First-principles data

1. Cl₄Cs₂Mg(100) slab (I4/mmm), 7.6 Å film: r2SCAN surface energy per unit area 0.23 J/m2
2. Cl₂I₄Rb₂Zr(001) slab (C2/m), 6.4 Å film: MS0 (remark: doubtful: it includes the strain energy of another functional's geometry) surface energy per unit area 0.03 J/m2
3. CoTa₂(100) slab (I4/mcm), 6.1 Å film: EAM (force field) surface energy per unit area 2.44 J/m2
4. Ca2AgIn (Pmma), (110) surface, 9.1 Å film: MS1 (remark: doubtful: it includes the strain energy of another functional's geometry) surface energy per unit area 0.73 J/m2
5. CuHgInTe3 (Cm), (010) surface, 11.1 Å film: r²SCAN+D3(BJ)-ATM+SOC (remark: doubtful: it includes the strain energy of another functional's geometry) surface energy per unit area 0.37 J/m2
6. L12 Tl₃Y(111) slab, 10.8 Å film: PBEsol surface energy per unit area 0.65 J/m2
7. Ag₃AsCa₃Sb₂(101̄0) slab (P6̄2m), 6.3 Å film: HSEsol (remark: doubtful: it includes the strain energy of another functional's geometry) surface energy per unit area 0.97 J/m2
8. C₅Nb₂Ti₃(110) slab (C2/m), 8.7 Å film: PBEsol surface energy per unit area 3.85 J/m2